Calculated properties

Ni$_2$Pd$_2$Si in Cmmm, 1/1 superlattice; PBEsol; calculated band gap E$_g$: 0.00 eV
CsRbZn$_2$SbP in P3m1, 1/1 superlattice; r2SCAN; V/N: 31.4 Å³/atom
InBiTe$_2$ in R-3m; PET-OMAD-S+D3(BJ) (machine-learned potential); incompressibility: 43 GPa
MoWB2O8 in P-4, 2 + 2 superlattice; r2SCAN; net magnetic moment μ: 0.09 μB/atom